La13Bi11O24Se12 (Amm2)
functional: Meep, on r2SCAN with the gap of HSE06
efficiency of a flat lens's zone at 633 nm: 71 %

TiSn2GeO6 (R3m, No. 160)
functional: Meep, on r2SCAN with the gap of HSE06
efficiency of a flat lens's zone at 633 nm: 65 %

silver bismuth titanium oxide (AgBiTi2O6) (R3, No. 146)
functional: Meep, on r2SCAN with the gap of HSE06
efficiency of a flat lens's zone at 633 nm: 57 %

LaBiO2Se (Cmcm)
functional: Meep, on r2SCAN with the gap of HSE06
efficiency of a flat lens's zone at 633 nm: 74 %

TlLaHg6Ti8O24 (Pm-3, No. 200)
functional: Meep, on r2SCAN+rVV10 with the gap of HSE06
efficiency of a flat lens's zone at 633 nm: 78 %

YBi5Ti3MoO18 (P1, No. 1)
functional: Meep, on r2SCAN with the gap of HSE06
efficiency of a flat lens's zone at 633 nm: 56 %

Cd3Ga2Si2As2P2S4 (P2)
functional: Meep, on r2SCAN with the gap of HSE06
efficiency of a flat lens's zone at 633 nm: 80 %

lead titanium tin oxide (Pb2TiSnO6) (R3, No. 146)
functional: Meep, on r2SCAN with the gap of HSE06
efficiency of a flat lens's zone at 633 nm: 58 %

zinc ruthenium sulfide (ZnRuS4) (P2_1/c, No. 14)
functional: Meep, on r2SCAN with the gap of HSE06
efficiency of a flat lens's zone at 633 nm: 69 %

Mg3Al4C4S (P6_3/mmc, No. 194)
functional: Meep, on r2SCAN with the gap of HSE06
efficiency of a flat lens's zone at 633 nm: 67 %

titanium tungsten molybdenum oxide (TiWMo2O8) (Cmc2_1, No. 36)
functional: Meep, on r2SCAN with the gap of HSE06
efficiency of a flat lens's zone at 633 nm: 84 %